When the second transition state in the aqueous cleavage of the Si-Si bond of Si(SiH3)F2-SiH3 (a cluster model of silicon) by HF (2 further explicit waters, etchant at 1 mol/L, associative path; at this point: Si-Si breaks and H transfer) is calculated with ωB97M-V/SMD//B3LYP-D4, the bond order (Wiberg) of the Si–Si linkage to the departing fragment is 0.33, the partial charge on the central Si from IAO population analysis is 1.54 e and the IAO partial charge of the leaving silicon atom is -0.15 e.